Computed values

Within rev-vdW-DF2, orthorhombic AgBS2 (Pmc21, no. 26) is found to have a near-Fermi-level density of states (DOS, window half-width ≈ 0.4 eV) of 0.137 states/eV per atom.
tetragonal La3Ta2N3O4 (I-4m2, no. 119) (-0.75% [110] uniaxial strain) was studied in DFT-PBEsol, where its near-Fermi-level density of states (DOS, window half-width ≈ 0.4 eV) equals 0.258 states/eV per atom, its strain energy E_s equals 0.495 meV atom⁻¹ and its uniaxial tensile stress (negative in compression) equals -1.452 GPa.
tetragonal Sr3MgFe2O6 (P4/mmm, no. 123) was studied in DFT (LDA), where its near-Fermi-level density of states (DOS, window half-width ≈ 0.4 eV) equals 0.383 states/eV per atom, its spin polarization P close to the Fermi level equals -62.72 % and its largest single-site spin moment (m_max) equals 2.246 μB.
monoclinic HfZr2Ti3N6 (C2/m, no. 12) (-1.5% (001) biaxial strain, out-of-plane dimension fixed) was studied in BLYP, where its near-Fermi-level density of states (DOS, window half-width ≈ 0.4 eV) equals 0.421 states/eV per atom.
Within DFT-PBEsol, monoclinic ZrTa2C3 (C2/c, no. 15) is found to have a near-Fermi-level density of states (DOS, window half-width ≈ 0.4 eV) of 0.292 states/eV per atom.
Within SCAN, hexagonal Ti6VSiC4 (P-6m2, no. 187) (biaxial ε_∥ = +2%, (10-10) plane) is found to have a near-Fermi-level density of states (DOS, window half-width ≈ 0.4 eV) of 0.441 states/eV per atom, a spin polarization P close to the Fermi level of 13.12 % and a largest single-site spin moment (m_max) of 1.555 μB.
hexagonal NbW3Se8 (P-6m2, no. 187) (cell parameters taken from NbW3S8) was studied in DFT (LDA), where its near-Fermi-level density of states (DOS, window half-width ≈ 0.4 eV) equals 0.234 states/eV per atom.
Within revPBE+D3(BJ), monoclinic Mg5Zn (P2/m, no. 10) (remark: doubtful) is found to have a near-Fermi-level density of states (DOS, window half-width ≈ 0.4 eV) of 0.346 states/eV per atom.